DFT results

## otherwise hydrogen-terminated Si(110) surface, reaction SiH4(g) → SiH3* + H* (dissociative adsorption) at two bonded surface atoms (bare Si and bare Si), 1.25 nm² slab cell
r2SCAN+rVV10 results
Si-Si distance at the transition state (a bond that the reaction forms): 2.84 Å
H-Si distance at the transition state (a bond that the reaction forms): 1.60 Å
Si-H distance at the transition state (a bond that the reaction breaks): 1.72 Å
lower bound on the transition state's imaginary frequency: 205 cm-1